Simulation summary

At the r²SCAN0 level, Sb2S2Se in Immm, no. 71 shows an atomic volume of 26.7 Å3/atom.

According to r²SCAN+D4, BaSr2O3 in C2/c, no. 15 has an atomic volume of 18.4 Å3/atom.

At the r²SCAN level, SnHfO4 in Cc, no. 9 shows an atomic volume of 29.2 Å3/atom.

According to r²SCAN, Mn3HgS2Se2 in R3m has an atomic volume of 25.0 Å3/atom.